Computed values

TaWMo$_{2}$As$_{4}$ in Pmm2, in the TaWMo$_{2}$P$_{4}$ lattice; r2SCAN; EPC constant λ: 0.265; electron mean free path (EMFP) at room temperature: 8.641 nm
Pb$_{3}$Ge$_{5}$ in Amm2; HSE06; theoretical band gap: 0.00 eV
L12 Pt$_{3}$Cd; r2SCAN (remark: doubtful); avg. Fermi velocity v$_{F}$: 4.201 10⁵ m/s
Nb3V3Al2 in I4mm; PBEsol; cell volume per atom: 15.4 Å3/atom
KAsF$_{6}$ in R$\bar{3}$, +3% [0001] uniaxial strain; DD-PBE0; theoretical smallest direct gap: 12.44 eV
CdHgMg$_{5}$S$_{7}$ in R3m; PBEsol (remark: doubtful); mean clamped-ion dielectric constant: 5.048; long-wavelength refractive index n$_{∞}$ averaged over polarisation directions: 2.247
C$_{3}$BrN in P2$_{1}$/m; HSE06+D3; theoretical smallest direct gap: 4.885 eV
tetragonal Ag1 Be1 Ge1 Li1 S4 in I-4; CAM-B3LYP+SOC; c$_{33}$: 94.84 GPa; c$_{44}$: 32.91 GPa; ν (Hill average): 0.285; polycrystalline longitudinal elastic wave velocity v$_{l}$: 5.399 km s⁻¹; transverse elastic wave velocity in the polycrystal: 2.961 km s⁻¹; θ$_{D}$ from the mean sound velocity: 367.0 K